When AgInS2 (AIS) in I-42d, no. 122 (in the AgGaS2 lattice) is calculated with r2SCAN, the average nearest-neighbor distance is 2.405 Å and the average In-site bond length (4 nearest neighbors) is 2.397 Å. When Sn2TeS in P4/mmm (on the lattice of Pb2TeS) is calculated with PBE, the average nearest-neighbor distance is 3.163 Å and the average Sn-site bond length (6 nearest neighbors) is 3.163 Å. When TlIn2 in P6/mmm (on the lattice of TlBi2) is calculated with PBE, the average nearest-neighbor distance is 3.355 Å and the average In-site bond length (11 nearest neighbors) is 3.565 Å. When ordered Al0.5Ga0.5N in P3m1, no. 156 (in the AlInN2 lattice) is calculated with PBE, the average nearest-neighbor distance is 2.032 Å and the average Ga-site bond length (4 nearest neighbors) is 2.073 Å. We ran PBE on a sheet of Au2Ga2S3Te and found that its average nearest-neighbor distance is 2.396 Å, its thickness between the outermost atoms is 6.065 Å, its lattice constant a is 3.836 Å, its unit cell dimension b is 13.57 Å and its average Au-site bond length (4 nearest neighbors) is 2.613 Å. When MnCoNi2 in Pmmm, no. 47 (ε = -3% along [100], all other strain components zero) is calculated with PBEsol, the average nearest-neighbor distance is 2.388 Å, the shortest Co–neighbor distance in the first coordination shell is 2.388 Å and the largest Co–ligand distance in the first coordination shell is 2.470 Å. We ran r2SCAN on rock-salt LaN in Fm-3m (+1.5% shear strain between [110] and [001]) and found that its average nearest-neighbor distance is 2.650 Å, its shortest N–neighbor distance in the first coordination shell is 2.650 Å and its largest N–ligand distance in the first coordination shell is 2.650 Å. When WMo3Se8 in Pmm2 (+2.4% shear strain between [100] and [010]) is calculated with PBE+D3(BJ), the average nearest-neighbor distance is 2.526 Å, the shortest W–neighbor distance in the first coordination shell is 2.527 Å and the largest W–ligand distance in the first coordination shell is 2.534 Å.